formula; space group; case; functional; remark; result
clean Mo(110); -; "Zn atom (in CH3Zn; bonded to C, and to 3 Mo of the surface) of reacted ZnMe2 (split into CH3Zn (on Mo) and CH3 (on Mo)), coverage 0.89 per nm²"; r2SCAN+rVV10; other products may be lower; "internuclear distance of the zinc-carbon bond 1.95 angstrom; distance from Zn to the nearest surface Mo atom 2.72 angstrom; longest Zn–Mo bond length to the surface 2.89 angstrom; height above the topmost non-hydrogen atom of the adsorbate-free surface 2.2 angstrom"
SiO2 on Si0.5Ge0.5(001) strained to Si; -; Si dangling bond (backed by two Si and one Ge, a model of the Pb1 centre) near the interface, 1.0 Å into the Si0.5Ge0.5 from interface 1, total charge -1, reaction: Si-H → bare Si + H in a nearby bond; r2SCAN + harmonic transition-state theory; "one path at one site in one model; the bonds that change differ from those named; only H's modes are counted; no tunnelling; the same calculation in HSE06 missed its lab check"; "reverse-rate isotope ratio, H over D, at T = 125 °C 2.5; reverse-rate isotope ratio, H over D, at T = 400 °C 1.8"
gaseous Al(tBu)2; -; name: bis(tert-butyl)aluminium; binary-encounter-Bethe (BEB) theory on G0W0 levels//ωB97X-D3(BJ); not checked against measurements; "electron-impact total ionization cross section (TICS) at 50 eV 27.1 Å²; electron-impact total ionization cross section (TICS) at 70 eV 28.1 Å²; electron-impact total ionization cross section (TICS) at 100 eV 26.8 Å²; electron-impact total ionization cross section (TICS) at 200 eV 20.6 Å²; electron-impact total ionization cross section (TICS) at 500 eV 11.8 Å²; electron-impact total ionization cross section (TICS) at 1000 eV 7.08 Å²"
hexagonal GaN; -; cadmium-iron pair (CdGa–FeGa), in its lowest form at each charge; r2SCAN; "the spin is unsure; not checked against measurements"; "lowest principal value of the defect elastic dipole, q = +1, Fermi energy at the valence-band maximum (expansion positive) 6.9 eV; median eigenvalue of Pij for q = +1 and EF = Ev (positive = lattice expansion) 8.1 eV; largest elastic dipole eigenvalue at charge +1, Fermi energy at the valence-band maximum (positive if the lattice expands) 12.7 eV"
reconstructed amorphous Al2O3 with F; -; one impact of a neutral 15 eV Ar atom, incident along the normal, aimed at a point 0.1 Å from the middle of the widest gap between the top atoms, on a line that passes 0.39 Å from Al 1.4 Å below the top and 1.55 Å from O 0.9 Å below the top, slab at 0 K, at the moment of the greatest force on the projectile; r2SCAN molecular dynamics; "one trajectory, not a mean; a learned potential made the glass"; "net force on the projectile 29.3 eV/Å; distance r from the incident particle to the nearest Al atom 1.63 angstrom; projectile depth below the topmost host atom (negative if above) -0.10 angstrom; projectile kinetic energy 2.79 eV"
tetragonal Al2Cu; I4/mcm; random distribution of Mo on the Al sublattice, 2.9 per 100 lattice sites, or 4% of the Al sites; PBEsol; -; "D_calc 4.76 g/cm3; volume change relative to the perfect crystal with the same number of lattice sites (uncertainty at least 0.5 percentage points) -0.8 %"
reaction Pt(CH3)2(CO)2* → Pt(CH3)2(CO)* + CO* on Si-terminated PtSi(011) (axes b < a < c) precovered with 5.7 Cl per nm²; -; 1.58 nm² cell; optB88-vdW//rev-vdW-DF2; the same calculation in rev-vdW-DF2 missed its lab check on clean surfaces' barriers; Ea,app (from the gas-phase reactant) 0.65 eV
amorphous InZnO_x (In/Zn = 1/5); -; "O atom (of a hydroxyl; neighbours Zn at 1.97 Å (which has 5 O), Zn at 2.05 Å (5 O), Zn at 2.09 Å (5 O); H at 0.969 Å; 0.97 Å from the defect) at interstitial H (charge +1; as a hydroxyl; nearest metals Zn at 2.4 Å, Zn at 2.5 Å, Zn at 2.5 Å, Zn at 2.6 Å and Zn at 2.6 Å), 1 eV broadening, energy scale calibrated to ZnO's measured peak"; LAK with a full core hole on r2SCAN geometries; "such values missed their lab check; a learned potential made the glass; includes a lasting rearrangement of the glass"; "oxygen K-edge XAS onset (0.25 Mb cross-section threshold) 533.38 eV; normalized first moment of the O K-edge XAS spectrum over 528–548 eV 539.61 eV; O K-edge NEXAFS peak energy (sole peak) 538.8 eV"
on Ir(100), the step Ir(cyclo-CCHCHCHCH)(C2H4)2(a) → Ir(C2H4)2(a) + cyclo-CCHCHCHCH(a); -; -; r2SCAN+rVV10//rev-vdW-DF2; "the same calculation in rev-vdW-DF2 missed its lab check; an adsorbate's ring lies on the surface, and has nearly left its metal"; activation energy from the adsorbed reactant 0.49 eV
Al2O3 on Si(001); -; "O atom (bonded to 2 Si at 1.65 to 1.67 Å with an angle of 146°; 2.0 Å from the defect's centre; 0.1 Å into the Si from the interface) at a Si dangling bond (backed by two Si and one O) with added F (charge 0; 0.2 Å into the Si from the interface) in a stack"; HSE06 ΔSCF; "atoms' shifts narrowly missed their lab check; one small model of the interface"; defect-induced shift in the O 1s binding energy of the same atom 0.22 eV
rhombohedral AlLaO3; -; cobalt substitutional on aluminum (CoAl), net spin 0 μB at charge 0 and 1 μB at charge -1, in a metastable form at charge -1; DD-r2SCAN; "a lower electronic state was found; such values missed their lab check"; "vertical emission energy for radiative electron capture at charge state 0 1.34 eV; Franck-Condon photoionization energy for electron release from charge -1 4.20 eV; vertical optical emission energy, defect to valence band, charge -1 before capture 2.04 eV; vertical valence-band-to-defect transition energy, initial charge 0 4.90 eV"
3C-SiC; F-43m; tin substitutional on carbon (SnC), charge +2, 2 unpaired electrons, no free-carrier scattering; HSE06 (partly with r2SCAN force constants) + T-matrix and Boltzmann transport; "the same calculation in r2SCAN missed its lab check on dopants that give free carriers; the defect's scattering is probably a little low; leaves out scattering by the defect's spin or reorientation; may not be converged in the phonon mesh; rough, as its electronic state depends on the k-points"; "lattice contribution to the thermal conductivity at room temperature with 1 × 10¹⁷ defects per cm³ 536 W/m-K; 300 K lattice thermal conductivity at a defect density of 1E18 cm-3 499 W/m-K; phonon thermal conductivity at room temperature and a defect density of 1 × 10¹⁹ cm⁻³ 358 W/m-K; lattice thermal conductivity at room temperature for a defect concentration of 1 × 10²⁰ cm⁻³ 152 W/m-K"
α-cristobalite SiO2(101) surface with 4.9 single silanols/nm²; -; etch step (*NH)Si(CH3)3 + HF(g) + H2O(g) → *NH2 + H2O(g) + SiF(CH3)3(g) (HF breaking the last Si-N back bond, with H2O as the proton's relay), 1.63 nm² cell; r2SCAN+rVV10; "not checked against measurements; a proton is already shared or passed in the adsorbed state"; co-adsorption energy of the two reactant molecules (negative if bound) -1.64 eV
one Ti adatom on strained Ta(110) (εxx = εyy = +3%); -; -; r2SCAN+rVV10; functionals disagree on its spin; "nearest Ta neighbor distance in the transition-state geometry of the most favorable hop 2.60 angstrom; height h at the TS of the most favorable hop, above the top atom of the clean surface 2.05 angstrom; Bader partial charge at the lowest-barrier hop's transition state 0.51 e; magnitude of the adatom's Hirshfeld spin moment at the transition state of the lowest-barrier hop 1.72 μ_B"
amorphous InGaO_x (In/Ga = 2/1); -; "O atom (bonded to 3 In and 1 Ga; 3.13 Å from the defect) at an O vacancy holding one H (charge +1; as H on metal; the missing O was bonded to 1 In and 2 Ga; nearest metals Ga at 1.9 Å, Ga at 2.5 Å, In at 2.6 Å, In at 2.9 Å and Ga at 3.6 Å)"; HSE06 on r2SCAN geometries; "such values missed their lab check; a learned potential made the glass"; NQCC C_Q for ¹⁷O -1.75 MHz
(0001) surface of β-Si3N4 bearing 6.0 OH and 6.0 NH per square nanometer; -; loss peak (mostly the bend of NH bonded to two Si) in the infrared difference spectrum (after less before, reacting groups only, field normal to the surface, 20 cm-1 line width) of the step O-H* + Hf(NMe2)4 → O-Hf(NMe2)3* + HNMe2, 1.5 nm² cell; r2SCAN+rVV10; "such values missed their lab check in r2SCAN+rVV10; the product may have lower forms"; harmonic frequency 1195 cm^-1
single layer of WSe2; -; one impact of a neutral 25 eV Ar atom, incident along the normal, aimed at a point 0.1 Å from the middle of the widest gap between the top atoms, on a line that passes 1.81 Å from Se at the top and 1.94 Å from Se at the top, slab at 0 K, at the moment of the greatest force on the projectile; PBEsol on r2SCAN geometries; "not checked against measurements; one trajectory, not a mean"; P.E. w.r.t. the resting slab and a non-interacting projectile 11.08 eV
aqueous conversion of [Sc(C6H5O2)(H2O)6]²⁺ (pentagonal bipyramidal, singlet, ligand bound by 1 phenolic O, protonated at phenolic O) to [Sc(C6H5O2)(H2O)6]²⁺ (capped trigonal prismatic, singlet, ligand bound by 1 phenolic O, protonated at phenolic O); -; ligand, in any protonation state: catecholate; ωB97M-V/SMD//B3LYP-D4 with 12 explicit outer waters and a learned potential's vibrations; "not checked against measurements; unsure by about 10 kJ/mol"; Gibbs energy change under standard-state conditions at 25 °C 12.0 kJ/mol
gaseous CrO2(OH)(OtBu); -; name: (tert-butoxo)(hydroxo)dioxochromium; binary-encounter-Bethe (BEB) theory on G0W0 levels//ωB97X-D3(BJ); not checked against measurements; "total electron ionization (EI) cross-section maximum 21.1 Å²; E(σ_max) for electron-impact ionization 87 eV"
baddeleyite-type HfO2; -; sulfur-vacancy pair (SO–VO), on the O site with 3 Hf neighbours at a mean 2.08 Å and the O site with 3 Hf neighbours at a mean 2.08 Å, net spin 0 μB at charge +2 and 1 μB at charge +1, in a metastable form at charge +1; HISS; "it has rearranged away from the named sites; this method missed its lab check"; "(+2/+1) level relative to the valence band maximum 5.01 eV; (+2/+1) level's depth below the conduction band minimum 1.57 eV"
rhombohedral GaInZnO4; R3m; erbium substitutional on gallium (ErGa), ordered model, neutral; HSE06 (partly with r2SCAN force constants) + T-matrix; "not checked against measurements; the real, disordered material conducts heat much less well"; lowest resonant phonon-scattering frequency, sharp or broad, from the scattering phase shifts 3.6 THz
GaAs(110) (clean surface); -; "O atom (in CH3O; bonded to C, and to Ga of the surface) of the adsorbed product of the step MeOH → OMe* + H* (MeOH dissociates at a bond to H), coverage 0.74 per nm²"; r2SCAN ΔSCF on r2SCAN+rVV10 geometries; "its lab check passed, but had no case like this; the product may have lower forms"; O 1s BE (vs. E_vac of the adsorbate-free surface, one-point calibration to experiment) 535.12 eV
rutile SnO2; P42/mnm; Al on Sn's site next to Nb on Sn's site, charge +1, spin 1/2, about Cs symmetry, nucleus: O with 1 Al at 2.03 Å and 2 Sn at 2.22 to 2.25 Å, with the most spin; r2SCAN on HSE06 geometries; -; "oxygen-17 quadrupole coupling constant (QCC) -8.94 MHz; ∫(ρ↑ − ρ↓) dV over the atom's Voronoi cell 0.692 electrons"
transition state of the gas-phase protolysis SiH(CH3)3 + CH3C(O)OH → Si(CH3)3(OC(CH3)(O)) + H2; -; singlet path; ωB97X-D3(BJ); -; "imaginary frequency magnitude 812 cm^-1; bond length d_Si–H of the additional bond between the two reacting species 2.21 angstrom; Mayer bond order (MBO) of the additional Si–H bond linking the reactants 0.14; sum of Hirshfeld atomic charges Σq over the fragment from reactant 1 0.04 e"
cubic C; Fd-3m; sodium on a lattice site (NaC), charge -1, spin 1, about C2v symmetry; r2SCAN on HSE06 geometries; "such values missed their lab check; not corrected for spin contamination"; "electron spin dipole-dipole part of the fine-structure parameter D -3133 MHz; unsigned ZFS E value (electron spin dipolar term only) 851 MHz"
clean Rh(111); -; band of the symmetric C-H stretch of CH3 bonded to Al and Rh (one mode per cell) at the reacting site after the step AlMe3 → AlMe2* + Me*, 1.0 nm² cell; PBEsol; "not checked against measurements; the product may have lower forms"; infrared intensity per cell for polarization perpendicular to the surface 1.2 km/mol
orthorhombic Si2CN4; Aea2; antimony substitutional on carbon (SbC); r2SCAN with HSE06 band edges + a polaron self-interaction correction; "such peaks were too low in GaN; this method missed its lab check on levels"; PL band maximum ħω_max for radiative capture of a CBM electron in charge state 0 2.77 eV
atomic Si adsorbed on Si-terminated TaSi2(10-12) precovered with 11.8 Si per nm²; -; 1.53 nm² cell; rev-vdW-DF2; "this method missed its lab check on clean surfaces; the surface itself rearranges"; "formation energy with SiH4(g) and H2(g) as reference states -0.18 eV; change in adsorbate binding energy from the clean surface (positive = weakened, negative = strengthened) 0.16 eV"
the gas-phase ligand exchange Pt(CH3)2(cod) + SiH(CH3)3 → PtH(CH3)(cod) + Si(CH3)4; -; cod: 1,5-cyclooctadiene; ωB97M-V//ωB97X-D3(BJ); "not checked against measurements; part of the path wasn't followed, so the barrier may be higher"; relative enthalpy ΔH of the singlet TS in step 2 of 2 at 298 K (separated reactants as zero) 74.1 kJ/mol
SiI2-elimination step cyclo[CH(SiI2)CHCHCHCH]* → (Cp)* + SiI2* on a Si/Ti-terminated C54-TiSi2(131) slab (cell axes ordered a < b < c); -; -; r2SCAN+rVV10//rev-vdW-DF2; not checked against measurements; energy change of the surface reaction, each species adsorbed on its own -0.67 eV
CH3CCH_ad on the NiAl(110) facet terminated by both Al and Ni and already bearing Al(CH3) at a surface density of 5.3 nm⁻²; -; 0.94 nm² cell; rev-vdW-DF2; -; "nearest surface Al distance from adsorbate C 2.01 angstrom; nearest surface Ni distance from adsorbate C 2.09 angstrom; max. C-H bond length (adsorbate) 1.11 angstrom; longest intra-adsorbate C-C bond length 1.52 angstrom"
amorphous InGaZnO_x (In/Ga/Zn molar ratio 1/1/2); -; "Ga atom (bonded to 4 O; 3.16 Å from the defect) at an O vacancy holding one H (charge +1; as H on metal; the missing O was bonded to 1 In and 2 Zn; nearest metals Zn at 1.9 Å, Zn at 1.9 Å, In at 2.8 Å, Ga at 3.2 Å and Ga at 3.4 Å)"; LAK on r2SCAN geometries; "such values missed their lab check; a learned potential made the glass"; C_Q (e²qQ/h) of ⁷¹Ga 30.8 MHz